Calculated properties

crystal	case	method	remark	result
amorphous SiO₂ with 4.1 OH per 100 Å² of surface	reaction O-H* + Ru(EtCp)2 → O-Ru(EtCp)* + EtCpH (Ru(EtCp)2 = bis(ethylcyclopentadienyl)ruthenium) at a full inhibitor layer of (dimethylamino)trimethylsilane (bound by SiMe3(NMe2) + H* → SiC3H9* + C2H7N; 2.8 per nm²), less one molecule per cell,, 1.45 nm² cell, gas at 10 Pa	transition-state theory on HSE06-D3(BJ)//r²SCAN+rVV10	not checked against measurements; one patch of a glass that a learned potential made; the slab has a lower form; with estimated vibrations	log10 of the rate constant of desorption of the gaseous product in s⁻¹ (250 °C) 10.9
pristine TiN(100)	reaction [C4H9S]* + ZrCl4 → Cl* + [C4H9S]ZrCl3 at a full inhibitor layer of butanethiol (bound by BuSH → C4H9S* + ½ H2; 5.6 per nm²), 1.78 nm² cell, gas at 10 Pa	transition-state theory on optB88-vdW//r²SCAN+rVV10	not checked against measurements; in the adsorbed product the ligand only bridges to the surface; other bonds change too; the reference layer relaxed to a lower form; with estimated vibrations	log10 of the rate constant of desorption of the gaseous product in s⁻¹ (250 °C) 10.4
disordered RuO₂ on Ru(0001) with an OH density of 3.8 nm⁻² (ruthenium native-oxide model)	reaction O-H* + Ta(NMe2)5 → O-Ta(NMe2)4* + HNMe2 (Ta(NMe2)5 = pentakis(dimethylamido)tantalum), 1.57 nm² cell, gas at 10 Pa	transition-state theory on optB88-vdW//r²SCAN+rVV10	not checked against measurements; its electronic state is in doubt; one patch of a glass that a learned potential made	log10 of the rate constant of desorption of the gaseous product in s⁻¹ (250 °C) 12.6
amorphous Al₂O₃ with 7.2 OH per 100 Å² of surface	reaction O-H* + GaCl3 → O-GaCl2* + HCl at a full inhibitor layer of aniline (bound by aniline + OH* → C6H6N* + H2O; 4.5 per nm²), less one molecule per cell,, 1.11 nm² cell, gas at 10 Pa	transition-state theory on r²SCAN+rVV10	not checked against measurements; one patch of a glass that a learned potential made; the slab has a lower form; with estimated vibrations	log10 of the rate constant of desorption of the gaseous product in s⁻¹ (250 °C) 11.1; log10 of the reaction probability per collision (250 °C) -1.7
amorphous Si₃N₄ surface with 4.3 NH₂ nm⁻² and 4.3 NH nm⁻²	reaction N-H* + Ru(EtCp)2 → N-Ru(EtCp)* + EtCpH (Ru(EtCp)2 = bis(ethylcyclopentadienyl)ruthenium) at a full inhibitor layer of phenol (bound by phenol → C6H5O* + H*; 1.7 per nm²), 1.16 nm² cell, gas at 10 Pa	transition-state theory on r²SCAN+rVV10	not checked against measurements; its edge-sharing tetrahedra may be unusually reactive; one patch of a glass that a learned potential made; the slab has a lower form; with estimated vibrations	log10 of the rate constant of desorption of the gaseous product in s⁻¹ (250 °C) 10.5; log10 of the reaction probability per collision (250 °C) -21.4
amorphous HfO₂ with 6.7 OH per 100 Å² of surface	reaction O-H* + InCp → O-In* + CpH (InCp = (cyclopentadienyl)indium) at a full inhibitor layer of (dimethylamino)trimethylsilane (bound by SiMe3(NMe2) + H* → SiC3H9* + C2H7N; 2.5 per nm²), less one molecule per cell,, 1.19 nm² cell, gas at 10 Pa	transition-state theory on r²SCAN+rVV10	not checked against measurements; one patch of a glass that a learned potential made; with estimated vibrations	log10 of the rate constant of desorption of the gaseous product in s⁻¹ (250 °C) 12.3; log10 of the reaction probability per collision (250 °C) -3.5
amorphous Ta2O5 with 4.7 OH per nm²	reaction [C2H5O]* + MoCl5 → Cl* + [C2H5O]MoCl4 at a full inhibitor layer of ethanol (bound by EtOH + OH* → C2H5O* + H2O; 4.7 per nm²), less one molecule per cell,, 1.27 nm² cell, gas at 10 Pa	transition-state theory on optB88-vdW//r²SCAN+rVV10	not checked against measurements; in the adsorbed product the ligand only bridges to the surface; one patch of a glass that a learned potential made; the separated products may be too high; the slab has a lower form; with estimated vibrations	log10 of the rate constant of desorption of the gaseous product in s⁻¹ (400 °C) 9.8
clean Ru(0001)	reaction [C6H5N]H* + Hf(OtBu)4 → [C6H5N]Hf(OtBu)3* + tBuOH (Hf(OtBu)4 = tetrakis(tert-butoxo)hafnium) at a full inhibitor layer of aniline (bound by aniline → C6H6N* + ½ H2; 1.9 per nm²), 1.57 nm² cell, gas at 10 Pa	transition-state theory on rev-vdW-DF2//r²SCAN+rVV10	not checked against measurements; with estimated vibrations	log10 of the rate constant of desorption of the gaseous product in s⁻¹ (250 °C) 11.0; log10 of the reaction probability per collision (250 °C) -5.4
Si(110) slab with one H adsorbed on each Si atom of the top layer	reaction Ru(dmbd)(CO)3 → Ru(dmbd)(CO)2* + CO (Ru(dmbd)(CO)3 = tricarbonyl(2,3-dimethylbutadiene)ruthenium), 1.25 nm² cell, gas at 10 Pa	transition-state theory on ωB97M-V//r²SCAN+rVV10	not checked against measurements	log10 of the rate constant of desorption of the gaseous product in s⁻¹ (250 °C) 12.9
bare Cu(111)	reaction [CHO2]* + Ru(tmm)(CO)3 → [CHO2]Ru(tmm)(CO)2* + CO (Ru(tmm)(CO)3 = tricarbonyl(trimethylenemethane)ruthenium) at a full inhibitor layer of HCOOH (bound by HCOOH → CHO2* + ½ H2; 6.7 per nm²), less one molecule per cell,, 1.48 nm² cell, gas at 10 Pa	transition-state theory on r²SCAN+rVV10	not checked against measurements; with estimated vibrations	log10 of the rate constant of desorption of the gaseous product in s⁻¹ (250 °C) 4.5; log10 of the reaction probability per collision (250 °C) -13.3
clean W(110)	reaction C2F3O* + H2O → C2HF3O + OH* at a full inhibitor layer of CF3COOH (bound by CF3COOH → C2OF3* + O* + ½ H2; 3.4 per nm²), 1.48 nm² cell, gas at 10 Pa	transition-state theory on r²SCAN+rVV10	this method missed its lab check on layers' densities and losses	log10 of the rate constant of desorption of the gaseous product in s⁻¹ (250 °C) 5.1; log10 of the reaction probability per collision (250 °C) -6.5